triclinic B₂Be₂CaO₆ (space group P1) / r²SCAN / cell volume per atom 8.5 Å3/atom
tetragonal GeHfTe (space group P4/nmm) / r²SCAN / crystallographic density Dx 9.77 g/cm³ / energy relative to competing phases 32 meV atom⁻¹ / cohesive energy 4.90 eV/atom / density of states at the Fermi level 0.13 per eV per atom [experimental value: density 9.88 g/cm³ (tetragonal, X-ray density)]
cubic Br₆Cs₂PTl (space group Fm-3m) / r²SCAN / cell volume per atom 36.5 Å3/atom
monoclinic AlO₄Ta (space group C2) / GGA-PBE / magnetic moment per atom 0.00 μB per atom
UCr4C4 (space group I4/m), no spin / r²SCAN / cell volume per atom 10.4 Å3/atom
tetragonal InLuPt₂Sc (space group P4/mbm) / r²SCAN / crystallographic density Dx 12.09 g/cm³ / energy relative to competing phases 19 meV atom⁻¹ / cohesive energy 5.58 eV/atom / density of states at the Fermi level 0.55 per eV per atom
orthorhombic LiO₄TiV (space group Imma) / r2SCAN+U / crystallographic density Dx 3.85 g/cm³ / energy relative to competing phases -3 meV atom⁻¹
trigonal BaRb₂Sn₆ (space group P-31m) / r²SCAN / calculated Eg 0.00 eV
tetragonal B₂Mo₄NbSi (space group I4/mcm) / r²SCAN / crystallographic density Dx 8.50 g/cm³ / cohesive energy 6.23 eV/atom / density of states at the Fermi level 0.54 per eV per atom
monoclinic I₂K₄MnO₃ (space group C2/m) / r²SCAN / crystallographic density Dx 2.74 g/cm³ / energy relative to competing phases 11 meV atom⁻¹ / cohesive energy 3.60 eV/atom
KPb2Ta3O10 (space group P1) / r²SCAN / G 38 GPa / Young's modulus E 100 GPa
triclinic B₆Bi₂O₉S₃ (space group P-1) / r2SCAN+rVV10 / formation enthalpy -1.99 eV/atom
orthorhombic Be₅H₁₁Li (space group C222₁) / r²SCAN / formation enthalpy -0.13 eV/atom
monoclinic CuF₄Na₂ (space group P2₁/c) / r²SCAN / calculated smallest direct band-gap energy Eg,dir 1.72 eV
monoclinic CsKPt₃Se₄ (space group C2/c) / r2SCAN+rVV10 / cell volume per atom 26.9 Å3/atom
trigonal CeCs₂O₈P₂ (space group P-3m1), compare: mixture / GGA-PBEsol / DFT energy gap at the PBEsol level 1.60 eV